Q: What does DFT-LDA give for ordered Cd0.5Zn0.5O (#115) (remark: doubtful: it includes the strain energy of another functional's geometry)?
A: The formation enthalpy is -1.36 eV atom⁻¹.

Task: estimate the rev-vdW-DF2 result for SnCdS2 (#99) (remark: without LO-TO splitting).
Answer: highest Γ-point phonon frequency 283 cm^-1

Experiment gives LiI (NaCl structure, Fm-3m) a shear modulus of 10.89 GPa (polycrystal, 298 K, Voigt-Reuss-Hill average of single-crystal constants, from single-crystal elastic constants) and a Young's modulus of 27.45 GPa (polycrystal, 298 K, Voigt-Reuss-Hill average of single-crystal constants, from single-crystal elastic constants).
Task: estimate the DFT (PBEsol) result for wurtzite lithium iodide.
Answer: GH 4.60 GPa, polycrystalline Young's modulus (Hill) 12.59 GPa, stiffness matrix element C11 22.13 GPa, stiffness matrix element C12 13.26 GPa and stiffness matrix element C13 12.19 GPa

Task: estimate the DFT (PBE) result for KLaSi4 (Pmmm) (+2% biaxial strain in the (100) plane).
Answer: largest La–ligand distance in the first coordination shell 3.428 Å and ε⊥ (normal to the (100) plane) -0.928 %

Task: estimate the DFT (PBEsol) result for ordered Mg0.5Zn0.5Se (#156).
Answer: conduction-band effective mass 0.13 m0

Q: What does DFT (PBEsol) give for LuN2 (#225)?
A: The volume per atom is 12.4 Å^3/atom.

Q: What does optB88-vdW give for GaScYN3 (#44)?
A: The directionally averaged hole effective mass (harmonic mean) is 0.605 m0.

Task: estimate the DFT (PBE) result for PtPdSi2 (Pmc21) (+2.4% biaxial strain in the (010) plane).
Answer: near-Fermi-level density of states (DOS, window half-width ≈ 0.2 eV) 0.249 states/eV per atom